First-principles data

| compound | space group | case | experiment | method | theoretical E<sub>g</sub> [eV] |
|---|---|---|---|---|---|
| ZrAuGa2 | P4/mmm | - | - | optB88-vdW | 0.00 |
| Zn<sub>2</sub>CdMgTe<sub>4</sub> | P-42m | - | - | GW (G0W0@HSE06) | 2.58 |
| Nb<sub>2</sub>B | R3m | cell parameters taken from Zr<sub>2</sub>B | - | HISS | 0.00 |
| AgCaP | P6<sub>3</sub>/mmc | - | - | r²SCANh | 0.92 |
| BeZnPb2Sb2As2 | P1 | - | - | DFT (LDA) | 0.00 |
| Ta2MoCN2 | Pm | - | - | PBEsol+DMFT | 0.00 |
| rutile SnO2 | P42/mnm | -3.6% biaxial strain in the (100) plane, other dimensions held | SnO2 (P42/mnm): band gap = 3.6 eV (n-type) | DFT-HSE06 | 3.97 |
| AlCuS<sub>2</sub> | P6<sub>3</sub>/mmc | - | AlCuS2 (chalcopyrite, I-42d): band gap = 3.49 eV | DFT-HSE06 | 2.44 |